Formula & Case & Method & Remark & Result \\
\hline
amorphous HfO2 with 6.7 OH per nm² & (cyclopentadienyl)tris(dimethylamido)hafnium adsorbed on a full inhibitor layer of benzotriazole (bound by benzotriazole + OH* → C6H4N3* + H2O; 4.2 per nm²), less one molecule per cell,, 1.19 nm² cell & r2SCAN+rVV10 & one patch of a glass that a learned potential made & shortest distance from the molecule's H to an inhibitor's C 2.58 Å; height of the precursor's Hf above the undisturbed layer's top heavy atom 0.7 Å; net Bader charge of the adsorbed molecule -0.01 e \\
bare Cu(111) & (2,4-dimethylpentadienyl)(ethylcyclopentadienyl)ruthenium adsorbed on a full inhibitor layer of aniline (bound by aniline → C6H6N* + ½ H2; 5.4 per nm²), less one molecule per cell,, 1.48 nm² cell & r2SCAN+rVV10 & - & shortest distance from the molecule's H to an inhibitor's C 2.61 Å; height of the precursor's Ru above the undisturbed layer's top heavy atom 3.7 Å; net Bader charge of the adsorbed molecule -0.01 e \\
(0001) surface of wurtzite CoO bearing 5.7 bridging OH groups per square nanometre, representing cobalt native oxide & bis(ethylcyclopentadienyl)ruthenium adsorbed on a full inhibitor layer of (dimethylamino)trimethylsilane (bound by SiMe3(NMe2) + H* → SiC3H9* + C2H7N; 2.8 per nm²), cell footprint 1.40 nm² & r2SCAN+rVV10 & - & shortest distance from the molecule's H to an inhibitor's C 2.65 Å; height of the precursor's Ru above the undisturbed layer's top heavy atom 4.2 Å; net Bader charge of the adsorbed molecule -0.01 e \\